Simulation summary

With r2SCAN meta-GGA, we obtain for Rh4MnGe2 in R-3m, no. 166 a maximum local magnetic moment of 3.75 μB, a magnetisation μ_0M of 0.00 T, an unsigned degree of spin polarisation at E_F of 0.00 % and a magnetic energy difference ΔE = E_other − E_FM (lowest-energy other order) of -36 meV per magnetic atom.